Task: estimate the r2SCAN+rVV10 + transition-state theory with a kT/h prefactor result for a Si dangling bond (backed by two Si and one O) near the interface of SiO2 on Si(001) under 1.5% biaxial tension (0.7 Å into the Si from interface 2, total charge 0, reaction: Si• + H2 → Si-H + H) (remark: one path at one site in one model; the released atom ends up bonded, not free; the same calculation in HSE06 missed its lab check).
Answer: log10(k_forward [s⁻¹]), ZPE included, at 125 °C 8.6, log10(k_forward [s⁻¹]), ZPE included, at 400 °C 10.6, log10(k_rev/s⁻¹) with zero-point energy correction at 125 °C 7.8 and log10(k_rev/s⁻¹) with zero-point energy correction at 400 °C 10.1

Q: What does transition-state theory on r2SCAN+rVV10 give for tricarbonyl(trimethylenemethane)ruthenium adsorbed on a full inhibitor layer of acetic acid (bound by AcOH + OH* → C2H3O2* + H2O; 3.4 per nm²) on amorphous WO3 with 4.1 OH per nm² (a model of tungsten's native oxide) (1.46 nm² cell, gas at 10 Pa) (remark: not checked against measurements; one patch of a glass that a learned potential made; with estimated vibrations)?
A: The log10(equilibrium coverage) of the molecularly adsorbed species at 250 °C, as a fraction of sites and with reactions neglected is -8.0.

Task: estimate the HSE06 ΔSCF on r2SCAN geometries result for an In atom (with a share of the trapped electrons; neighbours O at 2.21, 2.27, 2.36 and 2.41 Å; nearest metal Zn at 2.82 Å; 1.48 Å from the defect) at an O vacancy (charge 0; the missing O was bonded to 1 In and 3 Zn; nearest metals In at 1.5 Å, Zn at 1.7 Å, Zn at 2.4 Å, Zn at 2.4 Å and In at 3.4 Å) in amorphous In-Zn oxide (In:Zn = 1:1) (remark: not checked against measurements; a learned potential made the glass).
Answer: E_B(In 3d) − ⟨E_B(In 3d, defect-free film)⟩ -0.22 eV

Q: What does transition-state theory on ωB97M-V//r2SCAN+rVV10 give for the reaction Ru(tmm)(CO)3 → Ru(tmm)(CO)2* + CO (Ru(tmm)(CO)3 = tricarbonyl(trimethylenemethane)ruthenium) at a full inhibitor layer of 1,2,4-triazole (bound by triazole + NH2* → C2H2N3* + NH3; 3.4 per nm²), less one molecule per cell, on a-Si3N4 with 4.3 NH2/nm² and 4.3 NH/nm² (1.16 nm² periodic slab, gas held at 10 Pa) (remark: not checked against measurements; its edge-sharing tetrahedra may be unusually reactive; one patch of a glass that a learned potential made; the slab has a lower form; with estimated vibrations)?
A: The log10(k/s⁻¹) from the adsorbed state at 250 °C is -3.4.